Relaxed structures from a DFT study of an In vacancy near the interface of pseudomorphic In0.5Ga0.5As on InP(001)

They can include metastable forms and reference structures, such as a clean host or a free molecule. Learned potentials proposed many of the starting structures, and made any amorphous part.

A periodic cell (As56Ga24In71P40, net moment 1 μB), relaxed in r2SCAN:
191
Lattice="11.8138 0 0 0 11.8138 0 0 0 35.5036" pbc="T T T"
As 4.365 1.521 0.734
As 10.269 1.534 0.739
As 1.518 4.301 0.74
As 7.426 4.282 0.721
As 4.369 7.442 0.741
As 10.273 7.436 0.724
As 1.527 10.205 0.733
As 7.425 10.204 0.731
Ga 2.95 2.921 2.21
Ga 8.854 2.925 2.214
In 5.907 5.867 2.17
In 11.806 5.88 2.18
Ga 2.95 8.83 2.215
Ga 8.855 8.826 2.204
In -0.001 11.783 2.175
In 5.904 11.779 2.181
As 1.597 1.434 3.667
As 7.502 1.435 3.667
As 4.299 4.421 3.664
As 10.204 4.424 3.668
As 1.595 7.342 3.668
As 7.504 7.336 3.661
As 4.299 10.329 3.671
As 10.205 10.328 3.661
In 0 2.937 5.121
In 5.907 2.937 5.123
Ga 2.953 5.889 5.148
In 5.909 8.839 5.12
In 11.813 8.846 5.122
Ga 8.86 11.796 5.146
Ga 8.859 5.89 5.15
Ga 2.953 11.797 5.151
As 4.316 1.467 6.61
As 10.223 1.467 6.608
As 1.585 4.419 6.609
As 7.492 4.419 6.61
As 4.316 7.373 6.609
As 10.223 7.375 6.608
As 1.585 10.326 6.61
As 7.493 10.324 6.607
In 0.004 0 8.088
Ga 2.956 2.951 8.071
Ga 8.863 2.951 8.072
In 0.004 5.906 8.088
In 5.91 5.905 8.09
Ga 2.957 8.858 8.072
Ga 8.864 8.858 8.071
In 5.912 11.811 8.088
As 1.598 1.489 9.553
As 7.504 1.488 9.554
As 4.311 4.427 9.553
As 10.218 4.429 9.553
As 1.597 7.395 9.553
As 7.504 7.396 9.552
As 4.313 10.334 9.553
As 10.219 10.335 9.551
Ga 2.961 0.013 11.014
Ga 8.868 0.012 11.014
In 0.009 2.968 11.032
In 5.913 2.967 11.034
Ga 2.959 5.918 11.014
Ga 8.866 5.922 11.016
In 0.007 8.875 11.033
In 5.917 8.874 11.034
As 4.322 1.481 12.499
As 10.232 1.481 12.494
As 1.594 4.465 12.498
As 7.498 4.468 12.497
As 4.323 7.386 12.494
As 10.228 7.391 12.499
As 1.593 10.373 12.496
As 7.504 10.372 12.498
Ga 2.964 2.981 13.942
Ga 8.871 2.982 13.932
Ga 2.965 8.887 13.933
Ga 8.872 8.891 13.947
In 0.013 0.031 13.999
In 5.921 0.028 13.997
In 0.01 5.938 13.997
In 5.914 5.937 14.002
As 1.611 1.543 15.446
As 7.519 1.546 15.434
As 4.311 4.432 15.446
As 10.218 4.433 15.433
As 1.613 7.45 15.435
As 7.511 7.453 15.445
As 4.317 10.335 15.434
As 10.227 10.346 15.448
Ga 2.977 0.036 16.87
Ga 8.878 0.055 16.877
In 0.012 3.003 16.946
In 5.925 2.993 16.947
Ga 8.867 5.942 16.868
Ga 2.96 5.95 16.878
In 0.029 8.907 16.948
In 5.916 8.906 16.956
As 10.282 7.331 18.349
As 4.382 1.419 18.371
As 10.272 1.453 18.384
As 1.545 4.583 18.38
As 7.462 4.571 18.377
As 4.37 7.328 18.38
As 1.585 10.476 18.379
As 7.457 10.504 18.368
In 0.038 0.074 19.946
In 2.978 3.008 19.925
In 8.877 8.916 19.903
In 5.942 0.08 20
In 8.873 3.03 19.982
In 5.912 5.945 19.983
In 11.809 5.972 19.981
In 2.993 8.913 19.974
P 1.491 1.565 21.429
P 1.461 7.461 21.449
P 7.399 7.46 21.408
P 10.368 10.388 21.38
P 7.383 1.582 21.5
P 4.449 4.449 21.452
P 10.328 4.533 21.495
P 4.522 10.362 21.471
In 3.009 0.072 22.869
In 8.931 0.065 22.878
In 0.018 3.039 22.918
In 2.957 5.954 22.9
In 0.013 8.977 22.912
In 5.933 3.078 23.03
In 8.811 6.022 22.982
In 5.983 8.871 22.981
P 1.523 10.42 24.346
P 4.492 1.47 24.405
P 10.332 1.578 24.37
P 1.452 4.52 24.404
P 4.439 7.415 24.371
P 7.334 4.637 24.536
P 10.242 7.656 24.475
P 7.646 10.273 24.462
In 11.803 0.043 25.774
In 2.941 2.958 25.843
In 2.977 8.911 25.815
P 8.884 8.904 25.803
In 8.837 3.045 25.859
In 11.741 5.987 25.899
In 5.962 11.745 25.891
In 5.91 6.209 26.14
P 10.237 10.227 27.042
P 1.46 1.449 27.305
P 7.396 1.486 27.294
P 4.422 4.423 27.3
P 1.512 7.394 27.288
P 4.569 10.184 27.338
P 10.227 4.555 27.369
In 6.153 8.295 28.467
In 11.745 2.956 28.748
In 11.75 8.802 28.694
In 3.005 11.726 28.726
In 8.787 11.686 28.702
In 5.879 2.934 28.774
In 2.929 5.844 28.796
In 8.624 6.112 28.787
P 7.33 10.106 30.071
P 4.422 1.418 30.22
P 10.296 1.38 30.155
P 1.447 4.358 30.242
P 7.373 4.381 30.244
P 4.452 7.325 30.193
P 10.332 7.37 30.244
P 1.442 10.286 30.156
In 5.919 11.67 31.585
In 2.945 2.887 31.722
In 8.844 2.867 31.688
In 5.873 5.84 31.702
In 11.8 5.86 31.693
In 2.948 8.808 31.651
In 8.849 8.845 31.706
In 11.806 11.77 31.654
P 7.356 1.347 33.127
P 4.419 10.3 33.139
P 1.452 1.4 33.173
P 4.414 4.386 33.196
P 10.317 4.386 33.159
P 1.48 7.322 33.161
P 7.37 7.319 33.165
P 10.338 10.329 33.171
In 5.907 2.869 34.606
In 11.801 2.913 34.629
In 0 8.819 34.617
In 5.895 8.813 34.615
In 2.946 5.867 34.69
In 8.844 5.859 34.67
In 2.954 11.761 34.667
In 8.853 11.773 34.681

A periodic cell (As56Ga24In71P40, net moment 1 μB), relaxed in r2SCAN:
191
Lattice="11.8138 0 0 0 11.8138 0 0 0 35.5036" pbc="T T T"
As 4.401 1.537 0.721
As 10.31 1.537 0.739
As 1.561 4.306 0.719
As 7.467 4.304 0.736
As 4.404 7.445 0.739
As 10.315 7.437 0.717
As 1.562 10.213 0.736
As 7.468 10.211 0.719
Ga 2.978 2.927 2.205
Ga 8.885 2.926 2.217
In 0.028 5.875 2.174
In 5.935 5.877 2.183
Ga 2.979 8.834 2.217
Ga 8.888 8.83 2.2
In 0.026 11.782 2.183
In 5.932 11.783 2.17
As 1.618 1.445 3.663
As 7.521 1.44 3.664
As 4.318 4.428 3.664
As 10.229 4.431 3.667
As 1.615 7.348 3.665
As 7.528 7.352 3.662
As 4.322 10.339 3.666
As 10.224 10.332 3.663
In 0.013 2.938 5.126
In 5.918 2.938 5.125
In 0.011 8.844 5.126
In 5.922 8.846 5.124
Ga 8.87 11.799 5.149
Ga 2.965 5.894 5.151
Ga 8.874 5.897 5.151
Ga 2.966 11.804 5.151
As 4.319 1.476 6.612
As 10.225 1.474 6.609
As 1.589 4.428 6.61
As 7.495 4.43 6.608
As 4.32 7.382 6.609
As 10.226 7.383 6.614
As 1.588 10.336 6.608
As 7.496 10.335 6.61
In 5.905 0.001 8.094
In 11.811 0 8.096
Ga 2.951 2.958 8.078
Ga 8.858 2.958 8.075
In 5.906 5.909 8.096
In 11.813 5.907 8.095
Ga 2.951 8.865 8.075
Ga 8.857 8.865 8.079
As 1.582 1.5 9.556
As 7.488 1.5 9.554
As 4.297 4.437 9.558
As 10.204 4.437 9.558
As 1.582 7.406 9.555
As 7.489 7.409 9.559
As 4.297 10.344 9.556
As 10.202 10.344 9.56
Ga 2.936 0.02 11.021
Ga 8.84 0.022 11.024
In 5.891 2.97 11.041
In 11.798 2.971 11.043
Ga 2.936 5.927 11.022
Ga 8.845 5.928 11.023
In 5.891 8.882 11.045
In 11.796 8.875 11.042
As 4.29 1.491 12.504
As 10.195 1.493 12.504
As 1.561 4.478 12.506
As 7.469 4.477 12.5
As 4.29 7.399 12.502
As 10.197 7.398 12.509
As 1.561 10.382 12.499
As 7.462 10.392 12.509
Ga 2.925 2.988 13.95
Ga 8.83 2.991 13.948
Ga 2.922 8.895 13.946
Ga 8.827 8.9 13.949
In 5.871 0.042 14.024
In 11.781 0.03 14.004
In 5.879 5.942 14.005
In 11.784 5.939 14.017
As 1.557 1.55 15.442
As 4.27 4.445 15.447
As 7.464 7.464 15.446
As 10.171 10.353 15.449
As 7.467 1.569 15.457
As 10.168 4.442 15.456
As 1.563 7.464 15.451
As 4.254 10.348 15.453
Ga 2.889 0.042 16.89
Ga 8.813 0.053 16.886
Ga 2.919 5.958 16.884
Ga 8.815 5.965 16.889
In 5.878 3.032 16.977
In 11.769 2.99 16.957
In 5.859 8.91 16.961
In 11.769 8.91 16.962
As 4.32 1.428 18.35
As 10.207 1.442 18.391
As 1.489 4.589 18.365
As 7.396 4.64 18.416
As 4.306 7.349 18.395
As 10.216 7.346 18.392
As 1.457 10.5 18.407
As 7.413 10.48 18.374
In 2.911 3.007 19.904
In 11.686 0.034 20.036
In 5.856 0.055 19.961
In 8.814 3.044 19.958
In 11.764 5.96 19.987
In 2.873 8.912 19.96
In 8.81 8.919 19.976
In 5.88 6.059 20.055
P 1.4 1.562 21.392
P 7.329 1.554 21.402
P 4.386 4.484 21.398
P 4.395 10.364 21.409
P 10.286 4.517 21.488
P 1.37 7.464 21.484
P 7.301 7.603 21.578
P 10.182 10.396 21.553
In 2.905 0.068 22.819
In 5.845 3.004 22.867
In 11.77 2.993 22.921
In 2.921 5.957 22.882
In 8.781 6.024 22.95
In 11.708 8.941 22.986
In 8.58 0.018 23.082
In 5.891 9.179 23.158
P 4.452 1.44 24.304
P 10.326 1.447 24.344
P 4.452 7.391 24.346
P 1.485 4.441 24.362
P 7.405 4.405 24.354
P 1.521 10.332 24.351
P 10.246 7.468 24.607
In 6.168 11.497 25.219
In 2.992 2.911 25.794
In 8.872 2.894 25.837
In 5.981 5.943 25.774
In 3.002 8.841 25.843
In 11.78 11.737 25.773
In 0.033 5.869 25.892
P 8.915 8.804 25.856
P 7.354 1.258 27.076
P 4.618 10.355 27.106
P 4.525 4.402 27.249
P 7.669 7.441 27.183
P 10.281 10.047 27.18
P 1.499 1.383 27.252
P 10.386 4.342 27.304
P 1.556 7.325 27.308
In 5.977 2.803 28.63
In 6.011 8.875 28.64
In 3.082 11.74 28.649
In 8.839 11.701 28.634
In 0.065 2.862 28.755
In 3.043 5.833 28.757
In 8.964 5.847 28.768
In 0.052 8.749 28.768
P 10.353 1.353 30.139
P 7.426 4.328 30.137
P 4.55 7.36 30.143
P 1.56 10.284 30.148
P 4.48 1.425 30.183
P 1.538 4.36 30.214
P 7.442 10.273 30.22
P 10.387 7.328 30.271
In 5.973 5.834 31.628
In 0.059 11.744 31.632
In 3.013 2.89 31.701
In 8.908 2.869 31.651
In 0.068 5.834 31.701
In 3.032 8.806 31.654
In 8.903 8.812 31.736
In 5.95 11.766 31.663
P 1.508 1.398 33.148
P 4.488 4.41 33.15
P 10.374 4.372 33.148
P 1.546 7.324 33.149
P 7.423 1.411 33.155
P 7.413 7.293 33.161
P 4.475 10.309 33.155
P 10.401 10.319 33.166
In 0.039 2.895 34.62
In 5.952 2.912 34.618
In 0.057 8.812 34.618
In 5.942 8.806 34.617
In 8.904 5.845 34.668
In 3.008 5.865 34.672
In 2.989 11.764 34.668
In 8.908 11.776 34.672

A periodic cell (As56Ga24In71P40, charge +1), relaxed in r2SCAN:
191
Lattice="11.8138 0 0 0 11.8138 0 0 0 35.5036" pbc="T T T"
As 4.349 1.523 0.734
As 10.251 1.529 0.733
As 1.5 4.302 0.74
As 7.406 4.277 0.724
As 4.343 7.438 0.738
As 10.254 7.434 0.733
As 1.506 10.205 0.73
As 7.407 10.205 0.737
Ga 2.935 2.923 2.215
Ga 8.84 2.921 2.219
In 5.887 5.867 2.175
In 11.793 5.881 2.192
Ga 2.93 8.831 2.22
Ga 8.837 8.826 2.216
In 5.889 11.783 2.191
In 11.797 11.784 2.182
As 1.583 1.435 3.665
As 7.49 1.436 3.671
As 4.285 4.42 3.666
As 10.19 4.42 3.667
As 1.583 7.344 3.671
As 7.487 7.335 3.662
As 4.284 10.327 3.668
As 10.192 10.327 3.662
In 5.897 2.939 5.13
In 11.804 2.939 5.127
In 5.896 8.841 5.125
In 11.802 8.848 5.129
Ga 2.943 5.891 5.153
Ga 8.847 5.889 5.153
Ga 2.942 11.798 5.153
Ga 8.851 11.796 5.152
As 4.308 1.466 6.609
As 10.215 1.466 6.609
As 1.578 4.419 6.61
As 7.485 4.42 6.612
As 4.308 7.373 6.61
As 10.214 7.373 6.607
As 1.578 10.327 6.611
As 7.485 10.324 6.607
In 0 0.002 8.092
In 5.907 0 8.091
Ga 2.952 2.952 8.073
Ga 8.859 2.952 8.075
In 5.906 5.908 8.093
In 11.812 5.909 8.091
Ga 2.952 8.859 8.075
Ga 8.858 8.859 8.072
As 1.596 1.49 9.553
As 7.502 1.489 9.555
As 4.309 4.427 9.552
As 10.216 4.429 9.554
As 1.595 7.396 9.555
As 7.503 7.397 9.553
As 4.311 10.334 9.554
As 10.216 10.334 9.55
Ga 2.962 0.015 11.015
Ga 8.87 0.013 11.014
In 0.01 2.971 11.033
In 5.915 2.971 11.034
Ga 2.961 5.92 11.015
Ga 8.867 5.923 11.016
In 0.007 8.879 11.033
In 5.918 8.877 11.035
As 4.326 1.483 12.498
As 10.235 1.481 12.494
As 1.598 4.465 12.499
As 7.501 4.469 12.498
As 4.328 7.387 12.495
As 10.232 7.393 12.498
As 1.597 10.375 12.496
As 7.508 10.372 12.499
Ga 2.97 2.983 13.941
Ga 8.877 2.984 13.93
Ga 2.971 8.89 13.931
Ga 8.879 8.893 13.946
In 0.02 0.035 13.999
In 5.927 0.032 13.993
In 0.017 5.941 13.993
In 5.923 5.941 14.004
As 1.621 1.544 15.448
As 7.527 1.547 15.434
As 4.32 4.434 15.447
As 10.229 4.434 15.431
As 1.621 7.452 15.434
As 7.525 7.455 15.449
As 4.325 10.339 15.432
As 10.235 10.348 15.45
Ga 2.99 0.04 16.869
Ga 8.887 0.058 16.873
In 0.024 3.008 16.941
In 5.936 2.995 16.942
Ga 8.886 5.944 16.867
Ga 2.972 5.954 16.873
In 0.04 8.91 16.943
In 5.927 8.913 16.949
As 4.397 1.421 18.376
As 10.284 1.458 18.381
As 1.56 4.586 18.38
As 7.476 4.572 18.374
As 4.384 7.332 18.376
As 10.306 7.328 18.356
As 1.6 10.474 18.379
As 7.467 10.508 18.369
In 0.053 0.079 19.931
In 2.996 3.017 19.92
In 8.887 8.912 19.888
In 5.958 0.084 20.002
In 8.888 3.035 19.973
In 0.03 5.979 19.989
In 5.931 5.952 19.97
In 3.014 8.915 19.968
P 1.508 1.568 21.421
P 7.413 7.463 21.41
P 10.384 10.384 21.362
P 7.4 1.593 21.507
P 4.474 4.461 21.452
P 10.343 4.542 21.493
P 1.512 7.456 21.473
P 4.543 10.358 21.48
In 3.027 0.079 22.852
In 8.95 0.057 22.852
In 0.037 3.046 22.895
In 3.023 5.964 22.93
In 0.032 8.98 22.884
In 5.953 3.097 23.026
In 8.826 6.025 22.974
In 6 8.864 22.986
P 10.353 1.569 24.342
P 1.537 10.421 24.324
P 4.506 1.484 24.393
P 1.475 4.525 24.388
P 4.524 7.398 24.453
P 10.257 7.671 24.46
P 7.666 10.274 24.46
P 7.349 4.661 24.56
In 0.009 0.046 25.747
In 2.965 2.978 25.826
In 8.824 2.999 25.806
In 11.782 6.023 25.849
In 2.972 8.906 25.786
P 8.909 8.918 25.8
In 5.975 11.757 25.858
In 6.01 6.226 26.258
P 10.251 10.25 27.031
P 1.485 1.45 27.278
P 7.396 1.481 27.289
P 4.43 4.446 27.305
P 10.333 4.452 27.27
P 1.523 7.398 27.287
P 4.502 10.257 27.298
In 5.968 8.444 28.47
In 5.843 2.902 28.743
In 11.752 8.819 28.657
In 2.966 11.743 28.742
In 8.788 11.682 28.692
In 11.793 2.895 28.756
In 2.915 5.837 28.803
In 8.919 5.713 28.928
P 7.309 10.104 30.049
P 4.4 1.42 30.227
P 10.279 1.379 30.154
P 1.428 4.36 30.245
P 4.402 7.343 30.21
P 10.291 7.389 30.201
P 1.41 10.287 30.16
P 7.307 4.347 30.267
In 5.889 11.66 31.585
In 8.835 2.84 31.718
In 2.927 2.893 31.736
In 5.843 5.884 31.718
In 11.773 5.857 31.694
In 2.904 8.819 31.675
In 8.793 8.838 31.71
In 11.781 11.769 31.667
P 7.327 1.334 33.125
P 4.396 10.299 33.144
P 1.432 1.399 33.173
P 4.4 4.395 33.19
P 10.293 4.388 33.157
P 1.436 7.324 33.16
P 7.351 7.32 33.182
P 10.305 10.315 33.155
In 5.887 2.872 34.612
In 11.785 2.913 34.636
In 5.87 8.82 34.634
In 11.779 8.822 34.629
In 2.918 5.867 34.69
In 8.829 5.855 34.691
In 2.934 11.766 34.678
In 8.833 11.764 34.686

A periodic cell (As56Ga24In71P40, charge +1), relaxed in r2SCAN:
191
Lattice="11.8138 0 0 0 11.8138 0 0 0 35.5036" pbc="T T T"
As 4.388 1.532 0.729
As 10.298 1.532 0.745
As 1.549 4.301 0.727
As 7.456 4.3 0.744
As 4.394 7.441 0.745
As 10.303 7.431 0.725
As 1.551 10.208 0.744
As 7.454 10.205 0.728
Ga 2.969 2.924 2.213
Ga 8.876 2.923 2.225
In 0.019 5.872 2.183
In 5.926 5.876 2.191
Ga 2.971 8.831 2.224
Ga 8.879 8.827 2.208
In 0.016 11.78 2.191
In 5.922 11.78 2.179
As 1.611 1.441 3.667
As 7.514 1.436 3.667
As 4.311 4.425 3.667
As 10.222 4.427 3.671
As 1.609 7.345 3.669
As 7.522 7.348 3.667
As 4.314 10.335 3.67
As 10.217 10.328 3.667
In 0.009 2.936 5.128
In 5.914 2.937 5.127
In 0.007 8.842 5.128
In 5.918 8.844 5.127
Ga 2.961 5.891 5.153
Ga 8.87 5.894 5.154
Ga 2.961 11.801 5.154
Ga 8.866 11.797 5.152
As 4.317 1.474 6.612
As 10.223 1.471 6.61
As 1.587 4.425 6.611
As 7.493 4.426 6.609
As 4.318 7.38 6.61
As 10.224 7.38 6.614
As 1.586 10.333 6.609
As 7.494 10.332 6.611
In 5.906 0 8.09
In 11.812 0 8.091
Ga 2.951 2.956 8.074
Ga 8.858 2.956 8.073
In -0.001 5.906 8.091
In 5.907 5.908 8.092
Ga 2.952 8.863 8.073
Ga 8.858 8.863 8.075
As 1.585 1.497 9.554
As 7.492 1.496 9.552
As 4.3 4.435 9.555
As 10.207 4.435 9.555
As 1.585 7.403 9.553
As 7.492 7.406 9.557
As 4.3 10.342 9.554
As 10.205 10.342 9.556
Ga 2.942 0.019 11.014
Ga 8.848 0.02 11.015
In 5.896 2.97 11.031
In 11.804 2.971 11.033
Ga 2.942 5.926 11.014
Ga 8.85 5.927 11.015
In 5.896 8.881 11.036
In 11.802 8.875 11.032
As 4.298 1.492 12.499
As 10.203 1.491 12.497
As 1.569 4.475 12.499
As 7.476 4.473 12.494
As 4.297 7.397 12.497
As 10.205 7.398 12.503
As 1.568 10.379 12.493
As 7.473 10.388 12.503
Ga 2.935 2.99 13.938
Ga 8.84 2.99 13.934
Ga 2.93 8.894 13.933
Ga 8.836 8.897 13.938
In 5.886 0.044 14.005
In 11.793 0.03 13.989
In 5.888 5.939 13.991
In 11.796 5.94 14.001
As 1.57 1.549 15.432
As 7.476 1.573 15.45
As 4.279 4.448 15.443
As 10.18 4.44 15.443
As 1.577 7.46 15.444
As 7.477 7.457 15.439
As 4.274 10.347 15.435
As 10.182 10.354 15.44
Ga 2.923 0.049 16.858
Ga 8.826 0.057 16.862
In 11.787 2.997 16.937
Ga 2.932 5.959 16.877
Ga 8.832 5.958 16.87
In 5.865 8.899 16.94
In 11.779 8.905 16.939
In 5.889 3.037 16.963
As 4.332 1.437 18.346
As 10.219 1.448 18.376
As 1.504 4.588 18.362
As 7.392 4.661 18.413
As 4.324 7.344 18.398
As 10.236 7.331 18.377
As 1.516 10.476 18.364
As 7.422 10.478 18.351
In 5.837 0.011 19.928
In 11.786 0.056 19.936
In 2.934 3.022 19.902
In 8.833 3.077 19.916
In 8.786 8.882 19.922
In 11.78 5.954 19.98
In 2.897 8.903 19.964
In 5.895 6.081 20.078
P 1.411 1.577 21.387
P 7.293 1.574 21.364
P 4.419 4.477 21.415
P 10.323 10.309 21.417
P 4.402 10.362 21.43
P 10.284 4.525 21.488
P 1.394 7.449 21.483
P 7.302 7.65 21.608
In 9.007 0.256 22.617
In 2.905 0.076 22.811
In 5.849 3.008 22.924
In 11.8 3.031 22.91
In 2.97 5.982 22.888
In 8.785 6.048 22.945
In 11.758 8.905 23.015
In 5.96 9.306 23.216
P 4.415 1.456 24.326
P 4.499 7.454 24.338
P 10.344 1.458 24.369
P 7.405 4.433 24.359
P 1.494 4.473 24.366
P 1.535 10.337 24.358
P 10.247 7.471 24.613
In 5.961 11.474 25.392
In 2.963 2.931 25.816
In 8.817 2.894 25.838
In 5.973 5.969 25.788
In 11.787 11.699 25.802
In 0.008 5.859 25.906
In 2.975 8.805 25.855
P 8.919 8.816 25.86
P 7.328 1.23 27.07
P 4.516 4.412 27.248
P 7.665 7.458 27.186
P 10.275 10.042 27.198
P 4.516 10.306 27.21
P 1.471 1.391 27.259
P 10.357 4.321 27.297
P 1.532 7.304 27.321
In 5.952 2.8 28.635
In 6.004 8.855 28.686
In 8.823 11.692 28.651
In 3.014 11.753 28.71
In 0.035 2.861 28.775
In 3.029 5.824 28.776
In 8.947 5.84 28.772
In 0.04 8.736 28.791
P 10.328 1.348 30.148
P 7.408 4.32 30.134
P 4.461 1.428 30.192
P 1.519 4.353 30.222
P 4.531 7.347 30.163
P 1.523 10.273 30.183
P 7.429 10.272 30.236
P 10.368 7.315 30.276
In 5.958 5.82 31.645
In 2.994 2.889 31.72
In 8.887 2.868 31.666
In 0.052 5.828 31.715
In 3.017 8.8 31.679
In 0.026 11.741 31.66
In 5.932 11.766 31.68
In 8.889 8.803 31.753
P 1.49 1.393 33.156
P 7.407 1.409 33.164
P 4.471 4.404 33.162
P 10.357 4.367 33.154
P 1.529 7.317 33.16
P 7.398 7.284 33.168
P 4.461 10.306 33.164
P 10.378 10.309 33.182
In 0.024 2.893 34.632
In 5.938 2.909 34.633
In 0.044 8.808 34.633
In 5.93 8.801 34.627
In 8.891 5.841 34.681
In 2.994 5.862 34.687
In 2.974 11.762 34.681
In 8.888 11.773 34.688

A periodic cell (As56Ga24In71P40, net moment 1 μB), relaxed in r2SCAN:
191
Lattice="11.8138 0 0 0 11.8138 0 0 0 35.5036" pbc="T T T"
As 4.372 1.57 0.745
As 10.277 1.572 0.746
As 1.53 4.337 0.745
As 7.44 4.335 0.746
As 4.37 7.479 0.746
As 10.28 7.476 0.742
As 1.533 10.242 0.746
As 7.437 10.244 0.742
In -0.001 0.001 2.18
In 5.906 0 2.182
Ga 2.952 2.953 2.219
Ga 8.859 2.953 2.222
In 5.905 5.907 2.18
In 11.811 5.908 2.182
Ga 2.952 8.861 2.222
Ga 8.858 8.86 2.216
As 1.601 1.458 3.672
As 7.507 1.458 3.673
As 4.303 4.45 3.672
As 10.211 4.45 3.673
As 1.6 7.364 3.673
As 7.508 7.365 3.671
As 4.304 10.357 3.673
As 10.21 10.356 3.67
In -0.001 2.954 5.123
In 5.905 2.954 5.123
In 5.907 8.86 5.122
In 11.812 8.862 5.122
Ga 2.953 0.001 5.154
Ga 8.86 0 5.153
Ga 2.952 5.907 5.154
Ga 8.859 5.908 5.153
As 4.318 1.48 6.61
As 10.225 1.48 6.609
As 1.587 4.428 6.61
As 7.494 4.428 6.61
As 4.318 7.387 6.61
As 10.225 7.387 6.609
As 1.587 10.335 6.61
As 7.494 10.335 6.61
In 0 0.001 8.086
In 5.907 0.001 8.085
Ga 2.953 2.954 8.072
Ga 8.86 2.954 8.072
In -0.001 5.908 8.085
In 5.906 5.908 8.086
Ga 2.953 8.861 8.072
Ga 8.86 8.861 8.072
As 1.596 1.484 9.548
As 7.503 1.483 9.549
As 4.311 4.425 9.548
As 10.218 4.425 9.549
As 1.595 7.391 9.549
As 7.503 7.391 9.549
As 4.311 10.332 9.549
As 10.218 10.332 9.548
Ga 2.953 0.001 11.011
Ga 8.861 0.001 11.011
In 0 2.955 11.026
In 5.907 2.955 11.026
Ga 2.954 5.908 11.011
Ga 8.86 5.908 11.012
In 0 8.862 11.027
In 5.908 8.862 11.027
As 4.319 1.464 12.487
As 10.227 1.463 12.487
As 1.589 4.446 12.488
As 7.495 4.446 12.487
As 4.319 7.37 12.487
As 10.225 7.371 12.488
As 1.588 10.353 12.487
As 7.497 10.352 12.489
Ga 2.954 2.954 13.932
Ga 8.861 2.954 13.929
Ga 2.954 8.861 13.929
Ga 8.861 8.861 13.935
In 0 0.001 13.992
In 5.907 0.001 13.99
In 0 5.909 13.99
In 5.907 5.909 13.992
As 1.603 1.51 15.427
As 7.51 1.51 15.423
As 4.306 4.4 15.427
As 10.212 4.4 15.423
As 1.602 7.418 15.424
As 7.507 7.416 15.429
As 4.306 10.305 15.423
As 10.215 10.307 15.429
Ga 8.859 0.003 16.868
In 5.91 2.954 16.936
In 11.812 2.956 16.935
Ga 2.952 5.91 16.866
Ga 8.862 5.906 16.867
In 0.004 8.861 16.941
In 5.905 8.863 16.94
Ga 2.956 11.812 16.865
As 4.37 1.375 18.351
As 10.273 1.382 18.355
As 1.538 4.535 18.351
As 7.449 4.528 18.355
As 4.362 7.285 18.356
As 10.272 7.286 18.352
As 1.548 10.438 18.357
As 7.45 10.438 18.352
In 2.954 2.955 19.919
In 8.861 2.955 19.94
In 2.956 8.861 19.943
In 8.861 8.862 19.933
In 0 0.001 19.975
In 5.908 5.908 19.977
In 11.81 5.911 19.981
In 5.912 11.812 19.981
P 1.474 1.504 21.411
P 7.381 1.49 21.429
P 4.434 4.405 21.411
P 10.34 4.422 21.43
P 1.457 7.413 21.43
P 7.375 7.406 21.416
P 4.455 10.31 21.432
P 10.347 10.318 21.415
In 5.911 2.958 22.932
In 11.81 2.951 22.93
In 2.958 5.914 22.892
In 8.85 5.929 22.926
In 2.951 11.809 22.89
In 8.869 11.794 22.925
In 5.935 8.851 22.972
In 11.79 8.872 22.966
P 4.433 1.461 24.364
P 10.351 1.464 24.373
P 1.474 4.447 24.363
P 7.369 4.446 24.376
P 4.434 7.357 24.376
P 10.306 7.402 24.403
P 7.424 10.32 24.409
P 1.475 10.365 24.374
In 8.86 2.954 25.831
In 2.953 8.861 25.831
In 2.953 2.953 25.852
In 11.791 5.928 25.864
In 5.97 5.97 25.933
In 5.93 11.792 25.863
In 11.752 11.755 25.925
P 7.555 7.553 27.077
P 10.171 10.175 27.079
P 1.471 1.472 27.298
P 7.394 1.475 27.312
P 4.434 4.435 27.298
P 10.324 4.434 27.312
P 1.471 7.397 27.311
P 4.436 10.323 27.311
In 8.787 6.001 28.675
In 6.003 8.787 28.672
In 11.715 8.924 28.673
In 8.924 11.72 28.675
In 11.805 2.949 28.776
In 5.912 2.957 28.777
In 2.956 5.914 28.777
In 2.949 11.805 28.776
P 4.425 1.482 30.243
P 10.316 1.455 30.211
P 1.479 4.424 30.243
P 7.401 4.45 30.213
P 4.452 7.405 30.211
P 10.32 7.398 30.203
P 1.449 10.315 30.209
P 7.395 10.32 30.203
In 2.952 2.953 31.735
In 8.858 2.952 31.695
In 5.907 5.909 31.678
In 11.795 5.923 31.668
In 2.951 8.859 31.694
In 8.859 8.86 31.705
In 5.922 11.796 31.668
In 11.81 11.81 31.677
P 1.465 1.45 33.189
P 7.378 1.454 33.175
P 4.438 4.457 33.189
P 10.339 4.452 33.174
P 1.47 7.362 33.174
P 7.378 7.363 33.185
P 4.432 10.358 33.173
P 10.339 10.358 33.185
In 5.909 2.95 34.632
In 11.808 2.956 34.632
In 0.001 8.861 34.63
In 5.902 8.86 34.629
In 8.859 0.002 34.682
In 2.948 5.91 34.684
In 8.857 5.904 34.681
In 2.955 11.809 34.684
